Computed values

Compound, Symmetry, Method, Magnetic moment [μB/atom]
LiMnPO4, Pnma, DFT-r2SCAN, 0.0
RbNa2Bi, "Fm-3m, #225", r²SCAN+rVV10, 0.0